compound & symmetry & system & method & result \\
\hline
WTaTe4 & P-6m2, #187 & -3% biaxial strain in the (0001) plane, other dimensions held & DFT-LDA & density of states within about 0.2 eV of the Fermi energy 0.684 states/eV per atom; strain-induced change in total energy 28.34 meV atom⁻¹; average in-plane stress (tensile positive) -6.273 GPa \\
TaBiBa2O6 & Pmm2, #25 & - & DFT (PBEsol) & electron effective mass 1.01 m0 \\